Formula	System	Theory	Log10 of the backward rate constant in s⁻¹ (300 °C, per site at unit coverages)	Log10 of the reaction probability per collision from the gas (300 °C)
the reaction Mo(PhEt)2* → Mo(cyclo[C(CHCH3)CHCHCHCHCH])(PhEt)* + H* on Mo(110)	PhEt: ethylbenzene	harmonic transition-state theory on RPBE//rev-vdW-DF2	-9.9	-9.5